Relaxed structures from a DFT study of interstitial O near the interface of amorphous HfO2 on amorphous InGa3Zn2O8

They can include metastable forms and reference structures, such as a clean host or a free molecule. Learned potentials proposed many of the starting structures, and made any amorphous part.

A periodic cell (Ga30Hf40In10O161Zn20, net moment 2 μB), relaxed in r2SCAN:
261
Lattice="11 0 0 0 11 0 0 0 25.96" pbc="T T T"
O 6.278 8.352 0.009
Ga 0.89 4.803 0.148
O 2.006 1.22 0.335
Ga 1.796 9.318 0.631
O 4.509 5.758 0.749
O 4.473 10.967 0.66
O 0.499 8.035 0.82
O 10.284 5.788 0.916
O 3.444 8.46 0.913
Zn 4.786 1.902 1.018
In 9.625 2.366 1.02
O 7.641 9.906 1.376
O 1.836 5.454 1.661
O 7.195 5.821 1.703
Zn 7.223 0.796 1.774
Zn 7.081 7.919 1.778
In 9.748 9.794 1.797
O 0.95 10.395 1.917
O 6.277 2.624 2.144
Zn 5.711 4.564 2.096
Ga 4.529 9.77 2.094
Ga 1.605 1.225 2.231
Ga 0.507 6.729 2.244
O 0.584 2.824 2.269
O 9.047 7.733 2.342
O 3.317 2.071 2.356
O 9.284 0.834 2.467
Ga 8.912 5.583 2.516
In 3.475 6.76 2.459
O 8.982 3.687 2.572
Zn 2.679 3.862 2.666
O 5.22 8.076 2.883
O 5.778 0.029 3.071
O 1.704 7.848 3.11
O 4.261 4.915 3.393
O 3.278 10.213 3.379
O 10.62 5.715 3.521
Zn 7.597 2.85 3.631
Ga 1.463 9.634 3.739
Zn 4.149 0.976 3.823
Ga 0.137 3.944 3.755
O 10.317 9.614 3.968
O 1.2 0.71 4.105
O 8.202 6.008 4.289
In 10.098 0.764 4.483
O 1.877 4.185 4.489
In 9.084 7.912 4.489
Ga 6.797 10.598 4.518
Ga 5.463 7.85 4.724
O 7.128 8.831 4.712
O 3.424 6.856 4.888
O 8.046 0.938 4.96
O 10.257 2.912 5.003
O 6.624 3.523 5.103
Ga 3.412 5.007 5.155
O 3.703 1.918 5.367
Ga 7.224 5.163 5.547
O 1.623 9.281 5.59
O 5.89 6.397 5.718
O 5.895 0.197 6.005
In 1.904 1.197 6.059
Ga 2.758 7.992 6.145
Zn 5.074 2.916 6.2
O 4.579 8.664 6.331
O 9.755 7.877 6.452
O 10.822 0.3 6.558
Zn 0.029 9.294 6.705
Ga 7.47 1.099 6.782
Ga 10.456 3.387 6.768
O 4.041 4.518 6.838
Ga 4.75 10.346 7.131
O 1.056 2.64 7.311
O 10.542 5.129 7.284
O 7.94 5.176 7.272
Zn 5.671 7.196 7.418
O 3.033 10.952 7.41
O 6.321 2.311 7.582
O 9.099 2.304 7.552
Ga 9.124 6.599 7.619
O 2.03 7.426 7.732
O 8.32 10.742 7.799
Ga 9.937 0.619 8.209
O 7.414 7.633 8.227
Zn 0.925 5.866 8.288
O 5.78 10.377 8.636
In 7.706 3.591 8.675
O 0.396 9.806 8.671
Ga 4.198 4.652 8.782
O 4.549 6.638 8.884
Ga 7.455 9.401 8.867
Ga 2.203 10.306 8.927
Zn 1.766 2.652 9.02
O 3.769 2.852 9.144
Zn 5.467 1.525 9.183
O 10.206 6.886 9.206
Ga 2.855 7.371 9.467
O 6.013 4.607 9.579
O 2.371 5.45 9.603
O 3.47 9.153 9.605
O 1.952 0.767 9.967
O 9.917 0.999 10.039
Ga 10.722 8.682 10.026
O 7.187 2.028 10.078
O 8.952 9.313 10.14
In 6.327 6.624 10.198
O 8.87 4.15 10.438
O 6.437 8.812 10.494
O 1.337 7.827 10.607
Ga 9.56 5.862 10.677
Ga 4.884 9.88 10.683
O 4.843 0.705 10.788
O 1.133 3.133 10.758
Ga 8.314 0.914 11.016
Zn 0.498 0.45 11.149
In 3.31 1.991 11.21
O 8.152 6.842 11.191
Ga 1.844 4.791 11.424
Zn 7.208 3.455 11.534
O 3.547 4.022 11.682
O 10.983 5.324 11.682
Ga 7.961 8.786 11.702
O 5.066 6.695 11.864
O 0.096 9.611 11.861
In 10.261 3.143 12.015
O 7.704 10.663 12.215
O 4.543 9.386 12.405
O 8.335 2.096 12.497
Ga 4.724 5.072 12.525
Ga 1.14 8.046 12.5
O 10.96 1.293 12.815
O 2.116 6.327 12.824
O 2.787 0.931 12.92
O 6.237 4.138 12.954
Zn 5.693 8.055 13.206
O 1.283 3.723 13.318
O 10.588 7.413 13.397
O 7.599 8.225 13.395
Zn 10.366 10.412 13.468
Zn 3.467 10.23 13.64
O 9.702 4.207 13.796
Hf 0.248 5.527 13.863
Hf 7.405 0.804 14.085
Hf 1.542 1.938 14.102
O 2.107 8.627 14.064
O 4.303 5.248 14.373
Zn 8.911 7.428 14.556
O 5.714 2.029 14.689
Hf 3.175 6.927 14.718
O 8.923 10.683 14.736
Hf 5.758 4.025 15.025
O 4.91 7.952 14.978
O 0.544 10.838 15.049
O 8.444 2.143 15.329
O 6.121 10.621 15.267
O 1.655 5.668 15.362
O 3.002 2.436 15.493
O 3.306 10.58 15.532
O 7.343 5.077 15.558
O 10.068 5.966 15.602
O 0.35 2.253 15.733
Hf 9.142 4.087 15.798
Hf 9.931 0.87 16.103
Hf 4.6 1.002 16.111
Hf 1.559 9.476 16.142
O 7.929 7.875 16.18
Hf 6.154 8.877 16.439
O 2.672 7.673 16.606
O 10.977 8.134 16.694
O 5.411 3.959 17.003
Hf 1.817 3.024 17.141
O 10.955 4.153 17.061
Hf 0.682 6.236 17.074
O 10.114 10.404 17.494
O 5.95 1.221 17.605
O 5.453 7.211 17.553
O 8.431 4.303 17.697
Hf 9.127 8.511 17.748
Hf 6.844 5.666 17.78
O 3.496 1.904 17.88
O 9.495 1.856 17.875
O 4.933 9.74 17.93
O 7.49 9.721 17.903
O 2.161 10.087 17.883
O 2.181 4.866 18.01
Hf 3.653 8.125 18.442
O 1.032 1.794 18.519
O 8.22 6.872 18.694
Hf 5.282 2.869 18.781
Hf 10.037 3.673 18.886
O 10.735 5.81 18.896
O 1.631 7.563 19.013
Hf 10.039 0.434 19.247
Hf 6.398 10.952 19.23
Hf 2.678 0.514 19.291
O 6.059 4.814 19.389
O 10.106 8.476 19.561
O 3.822 6.509 19.688
O 6.917 2.126 19.785
Hf 1.764 5.663 19.916
O 4.635 0.947 19.974
O 3.251 9.46 20.104
O 8.344 10.829 20.143
O 8.829 4.546 20.238
O 0.754 10.82 20.152
O 0.716 3.933 20.281
O 9.836 2.111 20.449
O 4.187 3.477 20.403
Hf 9.446 6.51 20.444
Hf 0.92 8.816 20.552
O 6.133 9.742 20.936
O 2.379 1.646 21.04
Hf 4.734 5.347 21.158
Hf 7.614 3.269 21.279
O 0.38 6.814 21.287
O 8.059 7.692 21.345
Hf 0.565 2.294 21.469
O 2.637 5.606 21.743
Hf 8.121 9.644 21.838
Hf 4.355 9.065 21.868
Hf 4.198 2.02 21.958
O 6.63 4.919 21.959
O 10.24 9.509 21.975
O 5.276 7.191 22.066
O 2.269 8.456 22.156
O 6.211 2.157 22.48
O 9.127 5.665 22.462
O 4.234 10.967 22.507
O 4.249 3.998 22.867
Hf 7.232 6.669 22.948
O 0.548 0.86 23.039
O 8.654 2.818 22.963
O 0.408 3.44 23.09
Hf 1.618 6.781 23.07
O 7.212 8.698 23.518
O 8.638 10.801 23.536
Hf 10.632 10.232 23.839
O 3.153 1.732 23.866
Hf 9.652 4.366 23.889
O 0.331 8.248 24.009
O 4.211 8.983 24.064
Hf 7.087 2.166 24.375
O 3.097 6.36 24.396
O 0.303 5.763 24.483
O 5.795 5.935 24.479
O 6.042 0.305 24.576
Hf 1.215 2.088 24.59
Hf 3.972 10.953 24.554
Hf 4.125 4.464 24.745
O 8.482 6.459 24.718
O 1.876 10.286 25.006
O 8.105 3.814 25.185
Hf 7.454 9.948 25.182
Hf 4.62 7.45 25.338
O 5.405 2.978 25.382
O 2.318 3.808 25.383
Hf 10.168 7.326 25.379
O 10.771 0.785 25.54
O 9.476 9.295 25.526
O 10.751 3.383 25.559
Zn 7.19 5.399 25.802
O 8.066 1.172 25.911

A periodic cell (Ga30Hf40In10O161Zn20, charge +1, net moment 1 μB), relaxed in r2SCAN:
261
Lattice="11 0 0 0 11 0 0 0 25.96" pbc="T T T"
O 6.334 8.317 0.001
Ga 0.91 4.803 0.163
O 1.319 1.245 0.388
Ga 1.803 9.299 0.551
O 4.292 10.965 0.646
O 4.511 5.708 0.724
O 0.644 7.881 0.699
O 10.252 5.753 0.904
O 3.47 8.436 0.909
Zn 4.749 1.861 1.004
In 9.583 2.431 1.041
O 7.648 9.892 1.385
O 1.824 5.417 1.687
O 7.199 5.846 1.662
Zn 7.227 0.792 1.775
Zn 7.087 7.926 1.81
In 9.746 9.821 1.837
O 0.956 10.293 1.932
O 6.204 2.598 2.139
Zn 5.711 4.562 2.074
Ga 4.477 9.749 2.093
Ga 0.472 6.709 2.232
Ga 1.459 1.232 2.308
O 3.191 2.003 2.262
O 0.507 2.876 2.349
O 9.11 7.738 2.323
O 9.283 0.853 2.475
Ga 8.886 5.561 2.528
In 3.446 6.739 2.459
O 8.857 3.683 2.572
Zn 2.668 3.819 2.691
O 5.207 8.05 2.87
O 5.737 0.018 3.025
O 1.663 7.803 3.122
O 4.251 4.897 3.378
O 3.272 10.159 3.429
O 10.582 5.708 3.527
Zn 7.518 2.82 3.647
Ga 1.45 9.588 3.741
Zn 4.078 0.962 3.778
Ga 0.153 3.977 3.837
O 10.277 9.63 4.001
O 1.154 0.689 4.12
O 8.146 6.033 4.266
In 10.052 0.776 4.518
O 1.892 4.198 4.519
In 9.065 7.916 4.488
Ga 6.741 10.6 4.497
Ga 5.435 7.84 4.718
O 7.099 8.836 4.681
O 7.99 0.952 4.945
O 3.428 6.864 4.876
O 10.234 2.925 5.035
O 6.574 3.535 5.109
Ga 3.438 5.016 5.162
O 3.667 1.923 5.322
Ga 7.203 5.165 5.544
O 1.597 9.263 5.593
O 5.87 6.397 5.725
O 5.857 0.196 5.994
In 1.885 1.2 6.068
Ga 2.745 7.985 6.147
Zn 5.038 2.89 6.202
O 4.562 8.657 6.339
O 9.731 7.871 6.453
O 10.803 0.303 6.565
Zn 0.003 9.293 6.703
Ga 7.435 1.085 6.781
Ga 10.433 3.383 6.803
O 4.036 4.51 6.848
Ga 4.728 10.338 7.134
O 1.038 2.635 7.33
O 10.53 5.128 7.301
O 7.933 5.169 7.263
Zn 5.656 7.201 7.423
O 3.015 10.959 7.41
O 6.298 2.303 7.583
O 9.075 2.296 7.566
Ga 9.115 6.592 7.624
O 2.026 7.413 7.735
O 8.305 10.735 7.789
Ga 9.918 0.616 8.217
O 7.401 7.625 8.238
Zn 0.919 5.862 8.298
O 5.77 10.377 8.63
In 7.688 3.591 8.674
O 0.381 9.809 8.67
Ga 4.196 4.653 8.79
O 4.543 6.635 8.893
Ga 7.443 9.399 8.865
Ga 2.187 10.31 8.93
Zn 1.757 2.655 9.034
Zn 5.458 1.519 9.188
O 3.761 2.855 9.153
O 10.198 6.89 9.213
Ga 2.848 7.371 9.468
O 6.01 4.607 9.596
O 2.364 5.452 9.618
O 3.46 9.155 9.595
O 1.945 0.766 9.979
O 9.907 1.004 10.046
Ga 10.712 8.683 10.024
O 7.173 2.037 10.089
O 8.943 9.323 10.137
In 6.328 6.63 10.198
O 8.866 4.154 10.442
O 6.43 8.82 10.496
O 1.329 7.834 10.611
Ga 9.555 5.865 10.682
Ga 4.87 9.877 10.679
O 4.838 0.7 10.793
O 1.134 3.135 10.777
Ga 8.305 0.926 11.019
Zn 0.485 0.458 11.155
In 3.311 1.993 11.211
O 8.15 6.851 11.201
Ga 1.847 4.797 11.434
Zn 7.207 3.471 11.535
O 3.551 4.022 11.7
O 10.971 5.32 11.701
Ga 7.956 8.8 11.697
O 5.072 6.694 11.871
O 0.088 9.617 11.867
In 10.259 3.151 12.025
O 7.702 10.679 12.225
O 4.523 9.373 12.398
O 8.341 2.11 12.506
Ga 4.738 5.071 12.528
Ga 1.142 8.059 12.5
O 10.974 1.307 12.834
O 2.113 6.337 12.829
O 2.812 0.951 12.94
O 6.262 4.158 12.977
Zn 5.694 8.062 13.199
O 1.291 3.74 13.337
O 10.595 7.421 13.411
O 7.594 8.247 13.392
Zn 10.371 10.421 13.472
Zn 3.474 10.24 13.635
O 9.714 4.202 13.84
Hf 0.251 5.535 13.875
Hf 7.422 0.82 14.085
Hf 1.561 1.958 14.105
O 2.115 8.638 14.066
O 4.311 5.254 14.38
Zn 8.93 7.472 14.534
O 5.736 2.044 14.695
Hf 3.185 6.935 14.706
O 8.93 10.698 14.746
Hf 5.763 4.035 15.032
O 4.918 7.962 14.981
O 0.54 10.827 15.055
O 8.467 2.163 15.348
O 6.128 10.634 15.275
O 1.668 5.677 15.366
O 3.037 2.46 15.5
O 3.326 10.591 15.535
O 7.344 5.087 15.624
O 10.079 5.981 15.627
O 0.408 2.223 15.772
Hf 9.146 4.112 15.825
Hf 9.946 0.881 16.106
Hf 4.612 1.018 16.106
Hf 1.585 9.492 16.134
O 7.947 7.92 16.15
Hf 6.161 8.888 16.426
O 2.689 7.678 16.606
O -0.001 8.155 16.687
O 5.423 3.946 17.02
O 10.965 4.145 17.065
Hf 0.706 6.26 17.063
Hf 1.841 3.029 17.151
O 10.111 10.423 17.507
O 5.949 1.203 17.621
O 5.469 7.197 17.55
Hf 9.14 8.539 17.709
O 8.452 4.309 17.776
Hf 6.836 5.658 17.793
O 3.5 1.898 17.895
O 9.518 1.865 17.892
O 7.498 9.73 17.905
O 2.149 10.129 17.885
O 2.194 4.865 18.017
O 4.947 9.711 17.959
Hf 3.675 8.1 18.435
O 1.035 1.857 18.59
O 8.241 6.896 18.663
Hf 5.295 2.848 18.787
Hf 10.08 3.668 18.891
O 10.756 5.805 18.876
O 1.649 7.557 18.992
Hf 6.403 10.926 19.241
Hf 10.036 0.437 19.26
Hf 2.678 0.524 19.304
O 6.05 4.806 19.401
O 10.14 8.499 19.535
O 3.832 6.497 19.702
O 6.929 2.106 19.799
Hf 1.776 5.664 19.913
O 4.64 0.919 19.993
O 3.228 9.444 20.103
O 0.758 10.846 20.172
O 8.356 10.818 20.166
O 0.698 3.952 20.313
O 8.823 4.599 20.298
O 4.203 3.43 20.416
Hf 9.499 6.592 20.357
O 9.794 2.131 20.477
Hf 0.985 8.825 20.541
O 6.161 9.718 20.965
O 2.388 1.642 21.089
Hf 4.737 5.29 21.151
Hf 7.638 3.192 21.318
O 0.414 6.836 21.256
O 8.118 7.68 21.362
Hf 0.563 2.284 21.456
O 2.648 5.567 21.74
Hf 4.377 9.035 21.854
Hf 8.165 9.638 21.869
Hf 4.218 1.981 21.982
O 6.643 4.854 21.967
O 5.323 7.147 22.024
O 10.297 9.512 21.963
O 2.293 8.433 22.169
O 9.192 5.524 22.293
O 6.243 2.095 22.493
O 4.199 10.93 22.5
O 4.261 3.95 22.88
Hf 7.185 6.647 22.883
O 8.651 2.812 23.037
O 0.514 0.877 23.076
O 0.426 3.444 23.077
Hf 1.64 6.746 23.07
O 7.295 8.643 23.542
O 8.709 10.756 23.56
Hf 10.724 10.164 23.821
O 0.254 8.15 23.927
O 3.169 1.679 23.957
Hf 9.654 4.32 23.987
O 4.341 8.894 24.003
Hf 7.064 2.116 24.434
O 3.142 6.349 24.376
Hf 1.255 2.155 24.525
O 0.333 5.728 24.488
O 5.848 5.923 24.473
O 8.606 6.249 24.516
Hf 3.898 10.819 24.54
O 6.041 0.25 24.626
Hf 4.146 4.46 24.762
O 1.921 10.13 24.884
Hf 7.491 9.937 25.194
O 8.142 3.73 25.313
O 5.42 2.965 25.39
O 2.345 3.801 25.389
Hf 10.18 7.31 25.38
Hf 4.657 7.429 25.366
O 10.761 3.389 25.549
O 9.563 9.298 25.561
O 10.989 0.836 25.811
Zn 7.229 5.37 25.78
O 8.097 1.116 25.912

A periodic cell (Ga30Hf40In10O161Zn20, charge +1, net moment 1 μB), relaxed in r2SCAN:
261
Lattice="11 0 0 0 11 0 0 0 25.96" pbc="T T T"
O 6.264 8.36 0.031
O 0.29 1.135 0.19
Ga 0.95 4.801 0.173
Ga 1.831 9.431 0.597
O 4.434 10.992 0.674
O 4.537 5.746 0.754
O 10.398 5.853 0.899
O 0.329 8.328 0.884
O 3.434 8.465 0.895
Zn 4.876 1.882 1.018
In 9.471 2.612 1.047
O 7.793 9.871 1.306
O 1.867 5.54 1.656
O 7.215 5.867 1.727
Zn 7.332 0.752 1.757
Zn 7.115 7.953 1.792
In 9.84 9.828 1.832
O 1.189 10.544 1.992
O 6.297 2.662 2.147
Zn 5.733 4.595 2.103
Ga 4.53 9.784 2.099
O 3.235 2.053 2.221
Ga 0.498 6.812 2.235
O 0.599 2.96 2.3
Ga 1.517 1.344 2.433
O 9.06 7.722 2.425
O 9.323 0.943 2.475
In 3.491 6.788 2.467
O 8.947 3.803 2.664
Zn 2.707 3.896 2.658
Ga 8.882 5.69 2.656
O 5.247 8.098 2.868
O 5.843 0.063 2.999
O 1.722 7.922 3.058
O 4.275 4.932 3.393
O 10.646 5.794 3.539
O 3.411 10.189 3.522
Zn 7.577 2.848 3.671
Zn 4.166 1.019 3.775
Ga 0.167 4.043 3.819
Ga 1.563 9.681 3.765
O 10.336 9.694 3.95
O 1.209 0.775 4.207
O 8.229 6.082 4.408
In 10.087 0.819 4.531
O 1.914 4.227 4.494
In 9.088 8.008 4.549
Ga 6.777 10.653 4.513
Ga 5.455 7.898 4.725
O 7.116 8.889 4.723
O 3.416 6.896 4.862
O 8.028 0.996 4.965
O 10.277 2.969 5.024
O 6.615 3.574 5.122
Ga 3.448 5.048 5.161
O 3.708 2.006 5.291
Ga 7.204 5.204 5.599
O 1.614 9.287 5.594
O 5.855 6.431 5.715
O 5.859 0.259 5.981
In 1.94 1.323 6.111
Ga 2.758 8.008 6.15
Zn 5.071 2.947 6.205
O 4.57 8.694 6.335
O 9.755 7.957 6.497
O 10.833 0.362 6.59
Zn 0.055 9.353 6.745
Ga 7.447 1.135 6.793
Ga 10.433 3.445 6.793
O 4.042 4.547 6.848
Ga 4.74 10.38 7.121
O 1.054 2.738 7.34
O 7.92 5.219 7.318
O 10.525 5.196 7.265
O 3.031 0.014 7.41
Zn 5.656 7.234 7.422
O 6.307 2.345 7.591
O 9.088 2.352 7.568
Ga 9.115 6.648 7.634
O 2.028 7.446 7.731
O 8.316 10.785 7.789
Ga 9.922 0.67 8.223
O 7.404 7.675 8.212
Zn 0.914 5.896 8.291
O 5.785 10.422 8.61
In 7.686 3.623 8.701
O 0.407 9.836 8.688
Ga 4.186 4.674 8.793
O 4.539 6.664 8.886
Ga 7.446 9.438 8.855
Ga 2.206 10.349 8.932
Zn 1.749 2.691 9.056
O 3.757 2.869 9.142
Zn 5.461 1.541 9.187
O 10.202 6.915 9.222
Ga 2.85 7.4 9.465
O 5.991 4.628 9.598
O 2.362 5.468 9.6
O 3.475 9.186 9.581
O 1.945 0.799 9.985
Ga 10.716 8.707 10.029
O 9.916 1.032 10.054
O 7.177 2.05 10.089
O 8.939 9.351 10.127
In 6.317 6.648 10.19
O 8.861 4.168 10.457
O 6.42 8.838 10.478
O 1.344 7.852 10.606
Ga 9.553 5.88 10.688
Ga 4.869 9.895 10.692
O 4.841 0.716 10.789
O 1.124 3.157 10.791
Ga 8.304 0.927 11.013
Zn 0.494 0.464 11.169
In 3.321 2.011 11.214
O 8.143 6.871 11.177
Ga 1.842 4.828 11.423
Zn 7.22 3.467 11.563
O 3.538 4.041 11.679
O 10.975 5.34 11.692
Ga 7.946 8.81 11.683
O 0.076 9.617 11.848
O 5.066 6.703 11.862
In 10.267 3.14 12.022
O 7.68 10.681 12.208
O 4.518 9.385 12.403
O 8.348 2.097 12.504
Ga 4.734 5.077 12.515
Ga 1.136 8.057 12.495
O 2.102 6.335 12.815
O 2.82 0.957 12.934
O 10.985 1.298 12.854
O 6.224 4.126 12.976
Zn 5.687 8.065 13.194
O 1.283 3.742 13.355
O 10.584 7.43 13.403
O 7.588 8.249 13.377
Zn 10.342 10.397 13.462
Zn 3.449 10.231 13.643
O 9.694 4.206 13.791
Hf 0.233 5.536 13.866
Hf 7.405 0.806 14.077
Hf 1.585 1.969 14.107
O 2.109 8.629 14.053
O 4.273 5.248 14.354
Zn 8.919 7.476 14.527
O 5.728 2.018 14.695
Hf 3.168 6.93 14.699
O 8.889 10.66 14.736
Hf 5.687 4.005 15.037
O 4.908 7.944 14.966
O 0.47 10.721 15.052
O 8.485 2.133 15.323
O 6.098 10.61 15.259
O 1.647 5.685 15.355
O 3.069 2.488 15.497
O 3.259 10.604 15.534
O 7.282 5.061 15.576
O 10.05 5.958 15.604
O 0.47 2.099 15.803
Hf 9.087 4.103 15.773
Hf 9.931 0.825 16.098
Hf 4.598 0.981 16.105
O 7.931 7.867 16.148
Hf 1.549 9.449 16.149
Hf 6.153 8.858 16.407
O 2.695 7.673 16.598
O 10.978 8.098 16.704
O 5.385 3.932 17.024
O 10.942 4.095 17.01
Hf 0.667 6.196 17.063
Hf 1.833 2.971 17.164
O 5.462 7.186 17.547
O 10.084 10.37 17.509
O 5.95 1.201 17.601
O 8.42 4.258 17.692
Hf 9.119 8.475 17.727
Hf 6.833 5.628 17.779
O 3.48 1.835 17.887
O 9.507 1.814 17.88
O 4.915 9.72 17.901
O 7.472 9.682 17.888
O 2.09 10.093 17.906
O 2.169 4.811 18.01
Hf 3.677 8.074 18.422
O 1.024 1.811 18.63
O 8.23 6.829 18.666
Hf 5.281 2.834 18.785
Hf 10.038 3.632 18.858
O 10.748 5.74 18.888
O 1.647 7.497 18.977
Hf 6.386 10.915 19.189
Hf 10.029 0.402 19.252
Hf 2.665 0.476 19.317
O 6.046 4.778 19.395
O 10.13 8.41 19.526
O 3.831 6.463 19.676
O 6.916 2.092 19.787
Hf 1.778 5.606 19.909
O 4.633 0.914 19.981
O 3.246 9.421 20.077
O 8.328 10.775 20.117
O 8.825 4.511 20.211
O 0.728 10.792 20.214
O 0.696 3.901 20.337
O 4.167 3.424 20.401
Hf 9.466 6.466 20.422
O 9.785 2.079 20.476
Hf 0.949 8.753 20.485
O 6.108 9.682 20.889
O 2.378 1.572 21.126
Hf 4.761 5.298 21.137
Hf 7.675 3.202 21.273
O 0.416 6.78 21.265
O 8.036 7.618 21.307
Hf 0.559 2.241 21.444
O 2.668 5.549 21.73
Hf 8.038 9.576 21.781
Hf 4.248 1.979 21.945
Hf 4.355 9.005 21.854
O 10.196 9.368 21.922
O 6.663 4.853 21.955
O 5.282 7.124 22.043
O 2.298 8.409 22.111
O 9.181 5.623 22.426
O 6.256 2.105 22.481
O 4.237 10.924 22.494
O 4.287 3.955 22.87
Hf 7.246 6.6 22.919
O 8.69 2.828 23.014
Hf 1.675 6.738 23.044
O 0.534 3.397 23.1
O 0.42 0.861 23.181
O 8.578 10.773 23.423
O 7.137 8.63 23.469
Hf 10.553 10.101 23.699
O 3.224 1.733 23.933
Hf 9.676 4.381 23.913
O 0.486 8.238 24.046
O 4.242 8.912 24.034
Hf 7.128 2.128 24.386
O 3.137 6.293 24.392
Hf 1.326 2.145 24.502
O 0.368 5.719 24.453
O 5.846 5.903 24.498
Hf 4.001 10.872 24.535
O 6.081 0.3 24.609
Hf 4.188 4.431 24.745
O 8.575 6.346 24.678
Hf 7.445 9.866 25.119
O 2.042 10.514 25.104
O 9.354 9.102 25.201
O 8.195 3.781 25.301
Hf 10.243 7.302 25.34
O 5.485 2.976 25.383
Hf 4.629 7.413 25.352
O 2.386 3.732 25.485
O 10.8 3.38 25.553
Zn 7.248 5.4 25.834
O 10.585 0.049 25.876
O 8.149 1.193 25.916
